At the HISS level, the (001) surface of Ti3B3N (space group Cmcm) (6.0 Å film) shows an average DOS within approximately ±0.2 eV of the Fermi level of 0.285 states/eV per atom. At the rev-vdW-DF2 level, monoclinic Bi4 Cl4 S2 Se1 Te1 (space group Cm) shows an average volume per atom of 29.8 Å3/atom. According to r²SCAN, orthorhombic Ba1 Hf2 O6 Pb1 (space group Imm2) has an average volume per atom of 14.3 Å3/atom. At the PBEsol+DMFT level, tetragonal Fe5 Mn2 Ni7 (space group P4/mmm) shows a highest long-lived on-site d-electron moment in the paramagnetic (PM) phase of 2.364 μB and a largest instantaneous d-shell moment m_inst of 2.891 μB. At the HSE level, BaLu2NiO5 (space group Immm) shows a magnetic moment per atom of 0.22 μB/atom. At the PBEsol+DMFT level, the H_O defect in tetragonal LaVO4 (space group I41/amd) (dopant: H, 12.5%) shows a highest long-lived on-site d-electron moment in the paramagnetic (PM) phase of 1.000 μB and a largest instantaneous d-shell moment m_inst of 1.630 μB. At the r²SCAN level, Co substituting for Mn (site 1 of 2) in BiInMn2O6 (space group R3) (1 in 8) (remark: doubtful: the run may have ended in a false, metastable or unconverged electronic or spin state) shows a lattice constant a of 5.390 Å, a unit cell dimension c of 13.78 Å, a doped-site bond distance d_avg, averaged over the 6 nearest neighbours of 1.966 Å and a change in average atomic volume of -1.616 %. According to r²SCAN, monoclinic Cd4 Mg1 Se2 Te3 (space group Cm) has a hole effective mass (harmonic mean over directions) of 0.293 mₑ. According to PET-OMAD-S (machine-learned potential), a neutral Al vacancy (4-fold site) in Ba2MgAl3Ge4 (space group P-4m2) (30-atom cell, from the pure elements) has a formation enthalpy of -0.01 eV. At the r²SCAN+rVV10 level, monoclinic Fe1 Hf2 Se2 Ti1 Zr3 (space group Cm) shows an average volume per atom of 18.4 Å3/atom. At the BEEF-vdW level, the In_Ag[0] defect (5-fold site) in tetragonal Ag3 In1 La2 Zn4 (space group P-4m2) (30 atoms/cell) shows an average DOS within approximately ±0.4 eV of the Fermi level of 0.693 states/eV per atom. At the GGA-PBEsol level, the (010) surface of MgZn2O3 (space group Cc) (4.8 Å film) shows a surface energy σ of 1.24 J/m². At the r²SCAN+SOC level, the (010) surface of Mo2C (space group Pnnm) (10.4 Å film) (remark: doubtful: it includes the strain energy of another functional's geometry) shows a surface energy σ of 3.11 J/m². At the r²SCAN level, a vanadium dopant on a Nb site in cubic F6 Nb1 Pb1 (space group Fm-3m) (1 in every 4 substituted) (remark: doubtful: the cells may differ in a second way, such as a distortion that only some of them made, so their differences needn't come from the stated change) shows a substitution energy E_sub of -2.18 eV. According to MS0, the (001) surface of Nb5Se4 (space group I4/m) (5.1 Å film) (remark: doubtful) has an average DOS within approximately ±0.2 eV of the Fermi level of 0.560 states/eV per atom. According to HISS, the (100) surface of GaAl2N3 (space group I-4m2) (6.3 Å film) has an IP of 6.88 eV.